Computed values

Formula  Space group  Theory  ρ [g/cc]  Signed distance to the hull of all other phases (positive above) [meV/atom]  Cohesion energy [eV/atom]
K2 P1  R-3m  r2SCAN+rVV10  1.99  30  2.22